Q: What does r²SCAN give for PuZnPd intermetallic (space group Imma) (remark: doubtful: it includes the strain energy of another functional's geometry)?
A: The alloy formation enthalpy from the Fd3̄m parent compounds PuZn₂ and PuPd₂ is -60.82 meV per atom.

Q: What does r²SCAN give for Pu₂Zn₃Pd intermetallic (space group R3̄m) (remark: not the ground state; doubtful: it includes the strain energy of another functional's geometry)?
A: The alloy formation enthalpy from the Fd3̄m parent compounds PuZn₂ and PuPd₂ is -32.14 meV per atom.